CuIrTiW [Pm, monoclinic] | SevenNet-0 (machine-learned potential) (remark: doubtful: it relaxed to a cell whose proportions differ from the given one's by over 8%) | Hill shear modulus 48.89 GPa | Hill Young's modulus E_H 137.6 GPa | polycrystalline Poisson's ratio ν (Hill average) 0.407 | longitudinal wave speed c_L in a polycrystal 4.695 km/s | transverse elastic wave velocity in the polycrystal 1.857 km/s | Debye temperature (elastic) 258.2 K
Ag2InSc3 [P4/mmm, tetragonal], lattice parameters set to Sc3Zn2In values | PET-OMat-S (machine-learned potential) | Hill shear modulus 32.21 GPa | Hill Young's modulus E_H 86.67 GPa | c11 115.9 GPa | c12 78.40 GPa | c13 86.14 GPa | c33 107.1 GPa
Hf3O2Sn [C2/m, monoclinic] | SevenNet-0 (machine-learned potential) | Hill shear modulus 44.92 GPa | Hill Young's modulus E_H 122.4 GPa | polycrystalline Poisson's ratio ν (Hill average) 0.362 | longitudinal wave speed c_L in a polycrystal 4.169 km/s | transverse elastic wave velocity in the polycrystal 1.936 km/s | Debye temperature (elastic) 258.5 K
CoCuP2Sr2 [P-6m2, hexagonal] | PET-OMat-S (machine-learned potential) | Hill shear modulus 42.66 GPa | Hill Young's modulus E_H 105.3 GPa | c11 138.9 GPa | c12 43.40 GPa | c13 32.53 GPa | c33 106.0 GPa